First-principles data

[HSE] O at an interstitial site in amorphous In-Ga-Zn oxide (In:Ga:Zn = 4:1:1 at. ratio), at a site where it rests at charge 0 as a peroxide ion, with O bonded to Ga at 1.89 Å, In at 2.26 Å, and O bonded to Zn at 1.98 Å, In at 2.21 Å, Ga at 2.21 Å (remark: a learned potential made the glass; not checked against measurements, and a related check on crystals missed; a single hole may be bound too weakly; one site in one model; includes a lasting rearrangement of the glass): transition level below conduction band (0/-1) = 1.15 eV, transition level below conduction band (-1/-2) = 0.95 eV, transition level above valence band (0/-1) = 1.21 eV, transition level above valence band (-1/-2) = 1.42 eV
[HSE] an O vacancy in amorphous In-Zn oxide (In:Zn = 1:1), 162-atom sample no. 1 (remark: a learned potential made the glass; not checked against measurements; the RPA puts such levels lower in energy; corrected for the glass's own relaxation): transition level below conduction band (+2/0, between each charge's most stable site) = -0.33 eV
[r²SCAN] amorphous Ga-Zn-O (Ga:Zn = 5:1) containing one interstitial O2 molecule, at a site next to a void, relaxing in charge state 0 to triplet O2 with one O–Zn bond of 2.46 Å and the other O not bonded to any metal (remark: a learned potential made the glass; not checked against measurements, and a related check on crystals missed; one site in one model): transition level below conduction band (0/-2) = 0.83 eV, transition level below conduction band (0/-1) = 0.91 eV, transition level below conduction band (-1/-2) = 0.76 eV
[HISS] single O2 molecule in an interstitial position in amorphous In2O3, next to a void, where at charge 0 it settles as molecular O2 in the triplet state, both O atoms lacking bonds to metal cations (remark: a learned potential made the glass; not checked against measurements, and a related check on crystals missed; one site in one model): transition level below conduction band (0/-2) = 1.04 eV, transition level below conduction band (0/-1) = 1.33 eV, transition level below conduction band (-1/-2) = 0.75 eV
[r²SCAN] O-site N dopant in low-density a-InGaZnO4 (5.53 g/cc), O site originally coordinated by four In atoms at 2.13, 2.16, 2.22 and 2.34 Å (remark: a learned potential made the glass; not checked against measurements, and a related check on crystals missed; the RPA puts such levels lower in energy; one site in one model): transition level below conduction band (+1/-1) = 0.72 eV
[r²SCAN] O at an interstitial site in amorphous In-Ga-Zn oxide (In:Ga:Zn = 3:1:1 at. ratio), at a site where it rests at charge 0 as a peroxide ion, with O bonded to Ga at 1.95 Å, Zn at 2.14 Å, In at 2.30 Å, and O bonded to Zn at 2.09 Å, In at 2.26 Å, In at 2.43 Å (remark: a learned potential made the glass; not checked against measurements, and a related check on crystals missed; a single hole may be bound too weakly; one site in one model; includes a lasting rearrangement of the glass): transition level below conduction band (0/-1) = 0.28 eV, transition level below conduction band (-1/-2) = 0.92 eV, transition level above valence band (0/-1) = 0.86 eV, transition level above valence band (-1/-2) = 0.22 eV
[r²SCAN] amorphous In-Ga-O (In:Ga = 1:1) containing one interstitial O2 molecule, next to a void, where at charge 0 it settles as molecular O2 in the triplet state, both O atoms lacking bonds to metal cations (remark: a learned potential made the glass; not checked against measurements, and a related check on crystals missed; one site in one model): transition level below conduction band (0/-2) = 0.58 eV, transition level below conduction band (0/-1) = 0.65 eV, transition level below conduction band (-1/-2) = 0.50 eV
[HSE06 (relaxed in HSE06)] a-InGaZnO (In:Ga:Zn = 1:4:1) with one O atom replaced by N, O site originally coordinated by two Ga at 1.81 and 1.87 Å and one Zn at 1.94 Å (remark: a learned potential made the glass; not checked against measurements, and a related check on crystals missed; the RPA puts such levels lower in energy; one site in one model): transition level below conduction band (+1/-1) = 1.17 eV
[DD-PBE0] an interstitial O2 molecule in amorphous In-Ga-Zn oxide (In:Ga:Zn = 2:1:1), mean over sites beside voids (remark: a learned potential made the glass; not checked against measurements, and a related check on crystals missed): transition level below conduction band (0/-2) = 0.88 eV, transition level below conduction band (0/-1) = 0.95 eV, transition level below conduction band (-1/-2) = 0.81 eV
[DD-PBE0] a-InGaZnO (In:Ga:Zn = 2:2:1) with one O atom replaced by Cl, O site originally coordinated by two Ga at 1.83 and 1.87 Å and one In at 2.19 Å (remark: a learned potential made the glass; not checked against measurements; one site in one model): transition level below conduction band (+1/-1) = 0.12 eV
[HSE] one N atom replacing one O atom in amorphous In-Ga oxide (In:Ga atomic ratio 3:1), O site originally coordinated by four In atoms at 2.15, 2.16, 2.17 and 2.21 Å (remark: a learned potential made the glass; not checked against measurements, and a related check on crystals missed; the RPA puts such levels lower in energy; one site in one model; includes a lasting rearrangement of the glass): transition level below conduction band (+1/-1) = 1.06 eV
[r²SCAN] amorphous Ga-Zn-O (Ga:Zn = 1:1) containing one interstitial O2 molecule, next to a void, where at charge 0 it settles as molecular O2 in the triplet state, both O atoms lacking bonds to metal cations (remark: a learned potential made the glass; not checked against measurements, and a related check on crystals missed; one site in one model): transition level below conduction band (0/-2) = 0.55 eV, transition level below conduction band (0/-1) = 0.60 eV, transition level below conduction band (-1/-2) = 0.50 eV
[HISS] V_O defect in amorphous In-Ga-Zn oxide, In/Ga/Zn = 1/1/4, independent structural model 4 with 156 atoms (remark: a learned potential made the glass; not checked against measurements; corrected for the glass's own relaxation): transition level below conduction band (+2/0, between each charge's most stable site) = 0.27 eV
[HSE] self-trapped holes (a peroxide at charge +2) in amorphous In-Ga-Zn oxide (In:Ga:Zn = 1:1:2), on atoms within a few Å of an O site at the top of the valence band, originally bonded to Zn at 1.88 Å, Zn at 1.90 Å, Zn at 1.91 Å (remark: a learned potential made the glass; not checked against measurements, and a related check on crystals missed; one site in one model; includes a lasting rearrangement of the glass): transition level below conduction band (+2/0) = 1.83 eV, transition level above valence band (+2/0) = 0.64 eV
[HSE] a-InGaZnO (In:Ga:Zn = 10:1:1) with one O atom replaced by Cl, O site with Ga–O = 1.84 Å and In–O = 2.04, 2.14 Å before defect formation (remark: a learned potential made the glass; not checked against measurements; one site in one model; the ion has left its site, so it's more like an interstitial near a neutral vacancy; includes a lasting rearrangement of the glass): transition level below conduction band (+1/-1) = -0.60 eV
[r²SCAN] N on O's site in amorphous In-Ga oxide (In:Ga = 1:5), at an O site originally bonded to Ga at 1.87 Å, Ga at 1.94 Å, In at 2.16 Å (remark: a learned potential made the glass; not checked against measurements, and a related check on crystals missed; a single hole may be bound too weakly; one site in one model; includes a lasting rearrangement of the glass): transition level below conduction band (+1/0) = 1.25 eV, transition level above valence band (+1/0) = 0.79 eV
[DD-PBE0] one N atom replacing one O atom in amorphous Ga-Zn oxide (Ga:Zn atomic ratio 2:1), O site originally coordinated by two Ga at 1.83 and 1.94 Å and one Zn at 2.09 Å (remark: a learned potential made the glass; not checked against measurements, and a related check on crystals missed; a single hole may be bound too weakly; one site in one model; includes a lasting rearrangement of the glass): transition level below conduction band (+1/0) = 2.39 eV, transition level above valence band (+1/0) = 2.27 eV
[r²SCAN] intact O2 molecule in the interstitial space of amorphous In–Ga–Zn oxide (In/Ga/Zn = 3/2/1), next to a void, where at charge 0 it settles as molecular O2 in the triplet state, both O atoms lacking bonds to metal cations (remark: a learned potential made the glass; not checked against measurements, and a related check on crystals missed; one site in one model): transition level below conduction band (0/-1) = -0.30 eV
[DD-PBE0] a-InGaZnO (In:Ga:Zn = 5:1:6) with one O atom replaced by N, O site with Zn–O bonds of 1.99 and 2.12 Å and In–O bonds of 2.05 and 2.31 Å before substitution (remark: a learned potential made the glass; not checked against measurements, and a related check on crystals missed; one site in one model): transition level below conduction band (+1/-1) = 0.91 eV, transition level above valence band (+1/-1) = 2.05 eV
[DD-PBE0] N on O's site in amorphous Ga2O3, mean over sites (remark: a learned potential made the glass; not checked against measurements, and a related check on crystals missed): transition level below conduction band (+1/-1) = 2.12 eV, transition level above valence band (+1/-1) = 2.73 eV
[DD-PBE0] O at an interstitial site in amorphous In-Ga-Zn oxide (In:Ga:Zn = 1:3:6 at. ratio), at a site where it rests at charge 0 as a peroxide ion, with O bonded to Ga at 1.95 Å, Zn at 2.00 Å, Zn at 2.23 Å, and O bonded to In at 2.31 Å, In at 2.36 Å (remark: a learned potential made the glass; not checked against measurements, and a related check on crystals missed; a single hole may be bound too weakly; one site in one model): transition level below conduction band (0/-1) = 1.23 eV, transition level above valence band (0/-1) = 2.43 eV
[HSE] O vacancy with two H inside, in amorphous InGaZnO (cation ratio In:Ga:Zn = 3:1:2), per-site values, averaged (remark: a learned potential made the glass; not checked against measurements; the RPA puts such levels lower in energy): transition level below conduction band (+2/0) = -0.89 eV, transition level below conduction band (+2/0, after any downhill hop at each charge) = -0.79 eV
[HISS] O_i in a-Ga-Zn-O (Ga:Zn = 1:5), per-site values, averaged (remark: a learned potential made the glass; not checked against measurements, and a related check on crystals missed): transition level below conduction band (0/-2) = 1.53 eV, transition level above valence band (0/-2) = 1.89 eV
[DD-PBE0] N on O's site in amorphous In-Zn oxide (In:Zn = 2:1), at an O site originally bonded to Zn at 1.90 Å, In at 2.05 Å, In at 2.08 Å (remark: a learned potential made the glass; not checked against measurements, and a related check on crystals missed; a single hole may be bound too weakly; one site in one model): transition level below conduction band (+1/0) = 0.51 eV, transition level above valence band (+1/0) = 2.08 eV
[HSE] peroxide O-O bond arising from self-trapping of holes (net charge +2) in amorphous In-Ga-Zn-O with [In]:[Ga]:[Zn] = 2:1:2, arithmetic mean over sites at the VB maximum (remark: a learned potential made the glass; not checked against measurements, and a related check on crystals missed): transition level below conduction band (+2/0) = 1.51 eV, transition level above valence band (+2/0) = 0.83 eV
[HSE] intact O2 molecule in the interstitial space of amorphous In–Ga–Zn oxide (In/Ga/Zn = 2/1/3), at a site next to a void, relaxing in charge state 0 to triplet O2 with one O–Zn bond of 2.15 Å and the other O not bonded to any metal (remark: a learned potential made the glass; not checked against measurements, and a related check on crystals missed; one site in one model): transition level below conduction band (0/-2) = 0.34 eV, transition level below conduction band (0/-1) = 0.70 eV, transition level below conduction band (-1/-2) = -0.02 eV
[HSE06 (relaxed in HSE06)] interstitial H in amorphous In-Ga-Zn oxide (In:Ga:Zn = 4:2:3), mean over samples (remark: a learned potential made the glass; not checked against measurements; the RPA puts such levels lower in energy; some of its traps are shallow in r2SCAN, and may ionise in a larger cell): transition level below conduction band (+1/-1, between each charge's most stable site) = -0.72 eV
[HSE06 (relaxed in HSE06)] a-InGaZnO (In:Ga:Zn = 5:1:3) with one O atom replaced by N, O site originally coordinated by two Zn at 1.91 and 1.99 Å and one In at 2.25 Å (remark: a learned potential made the glass; not checked against measurements, and a related check on crystals missed; the RPA puts such levels lower in energy; one site in one model): transition level below conduction band (+1/-1) = 0.42 eV
[HSE] a-InGaZnO (In:Ga:Zn = 1:3:2) with one O atom replaced by Cl, nearest neighbors of the original O atom: Ga (1.85 Å), In (2.06 Å), In (2.12 Å), Zn (2.47 Å) (remark: a learned potential made the glass; not checked against measurements; one site in one model; includes a lasting rearrangement of the glass): transition level below conduction band (+1/-1) = 0.10 eV
[HISS] O_i in a-In-Ga-O (In:Ga = 1:2), site of a peroxide dumbbell at defect charge 0, one O lying 1.95 Å from Ga and 2.25 Å from In, its partner 1.97 Å from Ga and 2.30 Å from In (remark: a learned potential made the glass; not checked against measurements, and a related check on crystals missed; one site in one model; includes a lasting rearrangement of the glass): transition level below conduction band (0/-2) = 1.60 eV, transition level above valence band (0/-2) = 2.12 eV
[HISS] N on O's site in amorphous Ga-Zn oxide (Ga:Zn = 1:2), at an O site originally bonded to Ga at 1.86 Å, Ga at 1.87 Å, Zn at 2.00 Å (remark: a learned potential made the glass; not checked against measurements, and a related check on crystals missed; one site in one model): transition level below conduction band (+1/-1) = 1.62 eV, transition level above valence band (+1/-1) = 2.09 eV
[HISS] a-InGaZnO (In:Ga:Zn = 2:3:1) with one O atom replaced by F, on a threefold-coordinated O site with In neighbors at 2.05, 2.08 and 2.11 Å in the pristine host (remark: a learned potential made the glass; not checked against measurements; one site in one model; the ion has left its site, so it's more like an interstitial near a neutral vacancy): transition level below conduction band (+1/-1) = -0.62 eV